When Hf substituting for Sc (site 1 of 3) in Sc3InAlN5 (space group Cm) (1 in 9) is calculated with r2SCAN, the lattice constant a is 9.951 Å, the lattice constant b is 4.495 Å, the lattice constant c is 7.012 Å, the mean distance from the doped site to its 6 nearest neighbours is 2.211 Å and the change in volume per atom is 0.147 %.